Computed values

Formula & System & Functional & Remark & Initial-state chemical shift of the Ga 1s binding energy from its mean in the defect-free film [eV] & Ga 1s BE shift (initial state only, same atom, defective minus pristine) [eV] \\
\hline
amorphous In-Ga-Zn-O (In:Ga:Zn = 1:4:1) & Ga atom (bonded to 4 O; 2.34 Å from the defect) at an O vacancy holding one H (charge -1; as H on metal; the missing O was bonded to 3 Ga; nearest metals Ga at 1.5 Å, Ga at 1.6 Å, Ga at 2.1 Å, Ga at 2.7 Å and Ga at 3.4 Å) & DFT (r2SCAN) & not checked against measurements; a learned potential made the glass; metals trap two of the electrons, and in HSE06 such forms are almost never as stable as charge +1; without the cell's charged background, about 0.2 eV higher per unit of positive charge; with the core hole its sign may differ & -0.28 & 0.07 \\
amorphous In-Ga-Zn-O (In:Ga:Zn = 1:3:2) & Ga atom (bonded to 5 O; to 4 O without the defect; 2.36 Å from the defect) at interstitial H (charge -1; as a hydroxyl; nearest metals Ga at 2.4 Å, Zn at 2.6 Å, In at 3.0 Å, Ga at 3.1 Å and Zn at 3.3 Å) & DFT (r2SCAN) & not checked against measurements; a learned potential made the glass; metals trap two of the electrons, and in HSE06 such forms are almost never as stable as charge +1; includes a lasting rearrangement of the glass; without the cell's charged background, about 0.2 eV higher per unit of positive charge; with the core hole its sign may differ & 0.14 & 0.39 \\
amorphous InGaZnO$_{4}$ with a low mass density of 4.75 g cm⁻³ & Ga atom (bonded to 4 O; 3.33 Å from the defect) at an O vacancy (charge +2; the missing O was bonded to 1 In, 1 Ga and 1 Zn; nearest metals Zn at 1.9 Å, In at 2.2 Å, Ga at 2.5 Å, Ga at 3.2 Å and Ga at 3.3 Å) & DFT (r2SCAN) & not checked against measurements; a learned potential made the glass; without the cell's charged background, about 0.2 eV higher per unit of positive charge; with the core hole its sign may differ & 0.30 & 0.32 \\
amorphous Ga$_{2}$O$_{3}$ & Ga atom (bonded to 4 O; 3.70 Å from the defect) at an O vacancy (charge 0; the missing O was bonded to 3 Ga; nearest metals Ga at 1.7 Å, Ga at 1.9 Å, Ga at 3.1 Å, Ga at 3.2 Å and Ga at 3.7 Å) & DFT (r2SCAN) & not checked against measurements; a learned potential made the glass; includes a lasting rearrangement of the glass; with the core hole its sign may differ & -0.01 & 0.09 \\
amorphous Ga-Zn oxide (Ga:Zn = 5:1) & Ga atom (bonded to 5 O; to 4 O without the defect; 3.61 Å from the defect) at an O vacancy (charge +2; the missing O was bonded to 4 Ga; nearest metals Ga at 1.9 Å, Ga at 2.1 Å, Ga at 2.2 Å, Ga at 2.4 Å and Ga at 3.6 Å) & DFT (r2SCAN) & not checked against measurements; a learned potential made the glass; without the cell's charged background, about 0.2 eV higher per unit of positive charge; with the core hole its sign may differ & -0.14 & -0.05 \\
amorphous In-Ga-Zn-O (In:Ga:Zn = 2:2:1) & Ga atom (bonded to 4 O; 2.84 Å from the defect) at interstitial H (charge +1; as a hydroxyl; nearest metals Ga at 2.4 Å, Zn at 2.6 Å, In at 2.7 Å, Ga at 2.8 Å and In at 2.9 Å) & DFT (r2SCAN) & not checked against measurements; a learned potential made the glass; without the cell's charged background, about 0.2 eV higher per unit of positive charge; with the core hole its sign may differ & 0.46 & 0.01 \\
amorphous In-Ga-Zn-O (In:Ga:Zn = 1:2:1) & Ga atom (with a share of the trapped electrons; neighbours O at 1.83, 1.92 and 2.01 Å; nearest metal Ga at 2.55 Å; 2.94 Å from the defect) at interstitial H (charge -1; as a hydroxyl; nearest metals Ga at 2.5 Å, Ga at 2.6 Å, Ga at 2.9 Å, Ga at 3.0 Å and Zn at 3.2 Å) & DFT (r2SCAN) & not checked against measurements; a learned potential made the glass; metals trap two of the electrons, and in HSE06 such forms are almost never as stable as charge +1; without the cell's charged background, about 0.2 eV higher per unit of positive charge; with the core hole its sign may differ & 0.00 & -0.16 \\
amorphous In-Ga oxide (In:Ga = 1:1) & Ga atom (bonded to 5 O; 2.33 Å from the defect) at interstitial H (charge -1; as a hydroxyl; nearest metals Ga at 2.3 Å, In at 2.5 Å, In at 2.7 Å, In at 2.7 Å and In at 2.9 Å) & DFT (r2SCAN) & not checked against measurements; a learned potential made the glass; metals trap two of the electrons, and in HSE06 such forms are almost never as stable as charge +1; without the cell's charged background, about 0.2 eV higher per unit of positive charge; with the core hole its sign may differ & 0.24 & 0.01 \\
amorphous In-Ga oxide (In:Ga = 2:1) & Ga atom (neighbours O at 1.90, 1.91, 1.97 and 2.02 Å; H at 1.72 Å; nearest metal Ga at 3.11 Å; 1.72 Å from the defect) at an O vacancy holding one H (charge +1; as H on metal; the missing O was bonded to 1 In and 2 Ga; nearest metals Ga at 2.1 Å, Ga at 2.5 Å, In at 3.1 Å, Ga at 3.2 Å and Ga at 3.6 Å) & DFT (r2SCAN) & not checked against measurements; a learned potential made the glass; without the cell's charged background, about 0.2 eV higher per unit of positive charge; with the core hole its sign may differ & 0.22 & 0.56 \\
amorphous In-Ga-Zn-O (In:Ga:Zn = 3:1:2) & Ga atom (bonded to 4 O; 2.35 Å from the defect) at interstitial H (charge -1; as a hydroxyl; nearest metals Ga at 2.4 Å, In at 2.6 Å, In at 2.7 Å, Zn at 3.3 Å and In at 3.6 Å) & DFT (r2SCAN) & not checked against measurements; a learned potential made the glass; it may ionize in a larger cell; metals trap two of the electrons, and in HSE06 such forms are almost never as stable as charge +1; without the cell's charged background, about 0.2 eV higher per unit of positive charge; with the core hole its sign may differ & 0.14 & 0.21 \\
non-crystalline Ga-Zn oxide of metal composition Ga:Zn = 2:1 & Ga atom (bonded to 5 O; 3.71 Å from the defect) at interstitial H (charge -1; as H on metal; nearest metals Ga at 1.6 Å, Zn at 1.8 Å, Ga at 2.9 Å, Ga at 3.2 Å and Zn at 3.2 Å) & DFT (r2SCAN) & not checked against measurements; a learned potential made the glass; usually not the lowest form at this charge; includes a lasting rearrangement of the glass; without the cell's charged background, about 0.2 eV higher per unit of positive charge; with the core hole its sign may differ & -0.20 & -0.16 \\
amorphous In-Ga-Zn-O (In:Ga:Zn = 1:3:6) & Ga atom (with a share of the trapped electrons; neighbours O at 1.80, 1.81 and 1.83 Å; nearest metal Zn at 3.08 Å; 2.48 Å from the defect) at an O vacancy (charge 0; the missing O was bonded to 1 Ga and 3 Zn; nearest metals Zn at 1.4 Å, Zn at 1.6 Å, Zn at 2.0 Å, Ga at 2.5 Å and Zn at 2.9 Å) & DFT (r2SCAN) & not checked against measurements; a learned potential made the glass; with the core hole its sign may differ & 0.95 & 0.83 \\